First-principles data

compound & symmetry & case & functional & remark & result \\
\hline
ZnTe (zinc telluride) & F$\bar{4}$3m, cubic & vacancy-type Frank partial dislocation, Burgers vector b = 1/3⟨111⟩, dislocation line ∥ ⟨110⟩, stacking fault plane (111), most stable core found, periodic dipole array, core–core distance 20 Å & r²SCAN & the same calculation in HSE06 missed its lab check & topmost filled level over both cores, measured from the top of the bulk valence band, at a bulk gap of 1.8 eV 0.78 eV; lowest unoccupied level relative to the bulk VBM (over both cores, bulk band gap 1.8 eV) 1.21 eV \\
amorphous oxide of Ga and Zn in the atomic ratio 1:2 & - & O atom (neighbours Ga at 1.83 Å (which has 4 O), Ga at 1.87 Å (3 O), Zn at 2.07 Å (5 O); 3.2 Å from the defect) at an O vacancy (charge +1; the missing O was bonded to 2 Ga and 2 Zn; nearest metals Zn at 1.7 Å, Ga at 1.8 Å, Ga at 2.2 Å, Zn at 2.9 Å and Ga at 3.6 Å) & r²SCAN & not checked against measurements; a learned potential made the glass; this form is never the stable one in HSE06 & A$_{iso}$(¹⁷O) -39.7 MHz; principal ¹⁷O HFCC (smallest in magnitude) -26.4 MHz; oxygen-17 principal hyperfine parameter A of intermediate magnitude -26.7 MHz; ¹⁷O hyperfine principal value (largest in magnitude) -65.9 MHz \\
α-cristobalite SiO$_{2}$(101) slab with single (Q3) silanols at a coverage of 4.9 nm⁻² & - & Cl atom (bonded to Al; accepting an H bond from O; one of 2 alike) of intact adsorbed AlMeCl2, 0.61 nm⁻² coverage & r2SCAN ΔSCF on r2SCAN+rVV10 geometries & its lab check passed, but had no case like this & Cl 2p3/2 BE (vs. E$_{vac}$ of the adsorbate-free surface, one-point calibration to experiment) 204.81 eV \\
clean C54-TiSi$_{2}$(001) & - & C atom (bonded to H and 2 C; one of 2 alike) of intact adsorbed HfCp(NMe2)3, 0.64 nm⁻² coverage & PBEsol ΔSCF on r2SCAN+rVV10 geometries & its lab check passed, but had no case like this; the thin slab distorts; the surface is metastable, as it has a lower form; partly dissociated, with a bond stretched by over 18% & C 1s core-level binding energy (CLBE, Fermi-level reference, aligned to one measured peak) 284.33 eV \\
amorphous indium gallium zinc oxide with an atomic ratio of In:Ga:Zn = 5:1:3 & - & Zn atom (bonded to 4 O; 3.47 Å from the defect) at an O vacancy (charge +2; the missing O was bonded to 1 Ga and 2 Zn; nearest metals Zn at 2.4 Å, Zn at 2.5 Å, Ga at 2.7 Å, In at 2.9 Å and Ga at 3.4 Å) & r²SCAN & such values missed their lab check; a learned potential made the glass & nuclear quadrupole coupling constant C_Q of ⁶⁷Zn 32.5 MHz; quadrupolar asymmetry parameter η$_{Q}$ 0.61 \\
amorphous indium gallium zinc oxide with an atomic ratio of In:Ga:Zn = 1:1:2 & - & O atom (bonded to 2 In, 1 Ga and 1 Zn; 3.69 Å from the defect) at an O vacancy holding two H (charge 0; as two H on metals; the missing O was bonded to 3 In and 1 Zn; nearest metals In at 2.1 Å, Zn at 2.3 Å, In at 2.5 Å, In at 2.6 Å and Zn at 3.4 Å) & r²SCAN & such values missed their lab check; a learned potential made the glass; includes a lasting rearrangement of the glass & C_Q(¹⁷O) -2.68 MHz; quadrupolar asymmetry parameter η$_{Q}$ 0.69 \\
C on Si's site near the interface of HfO2/SiO2 on Si0.75Ge0.25(001) strained to Si & - & 3.1 Å below interface 1 on the Si$_{0.75}$Ge$_{0.25}$ side, top SiO$_{2}$/Si$_{0.75}$Ge$_{0.25}$(001) interface & r²SCAN & one site in one model; shallow levels aren't counted & equilibrium defect charge state across the full band gap of Si$_{0.75}$Ge$_{0.25}$ 0.00 e \\
CoAl (cobalt monoaluminide) & Pm$\bar{3}$m, cubic & slip by 1/2[1$\bar{1}$1] on the (110) plane, 3% tensile strain normal to the plane, including the work done against the constant normal stress & r²SCAN & not checked against measurements & γ$_{us}$ (normal and lateral relaxation) 1257 mJ/m²; normalized displacement at the GSFE curve maximum, with sideways relaxation also allowed 0.5 \\
gas-phase reaction ZrCl3I → ZrCl2I + Cl & - & - & ωB97M-V//PBE0-D3(BJ) & not checked against measurements & bond dissociation enthalpy, ΔH_298 470.8 kJ/mol; Gibbs free energy of reaction at 298 K and 1 bar 428 kJ/mol; Gibbs free energy of reaction at 500 K and 1 bar 399 kJ/mol; Gibbs free energy of reaction at 700 K and 1 bar 370 kJ/mol \\
regular O site near the interface between amorphous In$_{2}$O$_{3}$ and amorphous HfO$_{2}$ on top of it & - & 3.0 Å into the amorphous HfO2 from interface 2, total charge +1, reaction: O-H → H on another O, sought towards the channel's middle & r2SCAN + harmonic transition-state theory & one path at one site in one model; only H's modes are counted; no tunnelling; not checked against measurements & forward H/D kinetic isotope effect at 125 °C 3.9; forward H/D kinetic isotope effect at 400 °C 2.4; kinetic isotope effect on the reverse rate constant, k$_{H}$/k$_{D}$, at 125 °C 3.7; kinetic isotope effect on the reverse rate constant, k$_{H}$/k$_{D}$, at 400 °C 2.4 \\
GaAs (F-43m) with Se on 3.7% of the As sites (8.1×10²⁰ cm⁻³) & - & periodic array of neutral dopants, at the undoped r2SCAN lattice, no spin-orbit coupling & HSE06 on r2SCAN geometries & this method missed its lab check; the Fermi level is uncertain; the sampled k-points may miss some valleys & E$_{F}$ − E$_{V}$ 2.069 eV; energy upshift ΔE of the fundamental absorption edge 0.797 eV \\
gas-phase dissociation AlH2(vinyl) → AlH2 + C2H3 & - & - & CCSD(T)//ωB97X-D3(BJ) & not checked against measurements & bond dissociation energy D_0 3.90 eV \\
aqueous conversion of [VOF(OH)2] (tetrahedral, singlet) to [VO2F(H2O)3] (octahedral, singlet) & - & balancing H2O in the liquid state & ωB97M-V/SMD//B3LYP-D4 with 12 explicit outer waters and a learned potential's vibrations & not checked against measurements; unsure by about 10 kJ/mol; a species often fell apart among outer waters & ΔG°(25 °C) 8.0 kJ/mol \\
freestanding HfO$_{2}$ membrane with (110) faces and 8 cation layers, derived from the polar oIII polymorph (Pca2_1) & - & polar axis [001], F-substituted surfaces, 2 O per 36 Å² on each face exchanged for 2 F apiece & r2SCAN+rVV10 & not checked against measurements & mean d(cation–F) for 1-coordinate F at the surface 1.89 Å; average Bader charge q(F) at surface sites with 1 nearest-neighbour cation -0.66 e; average bond length of 2-fold coordinated surface F 2.13 Å; mean QTAIM charge of surface F with 2 nearest-neighbour cations -0.75 e; average bond length of 3-fold coordinated surface F 2.26 Å; mean QTAIM charge of surface F with 3 nearest-neighbour cations -0.77 e \\
lone Cu adatom on Cu(111) capped with one pseudomorphic Ir monolayer & - & - & transition-state theory on RPBE & not checked against measurements; probably depends on the cell's size; the added element's arrangement is assumed; the prefactor is assumed, and may be tenfold off & hop frequency per pathway in the easiest direction at 25 °C 8.6e+10 s⁻¹; hop frequency per pathway in the easiest direction at 100 °C 2.5e+11 s⁻¹ \\
TiO$_{2}$ (rutile) & - & film orientation: (111), strain: 50% of full match to MoO$_{2}$, space group: C2/c, axes: ideal rutile cell with a ≤ b, single domain, temperature: 0 K, fixed strain & r2SCAN+rVV10 with PBEsol's Born charges and ε∞ & this method missed its lab check; undoped rutile TiO2 comes out much too soft & smallest principal value of the zero-frequency dielectric tensor 111; intermediate principal value of the static permittivity tensor 119; largest principal static dielectric constant 250 \\